Computed values

DFT-r2SCAN run on AlFeSi2Y [P3m1, no. 156] finished: bulk modulus = 85 GPa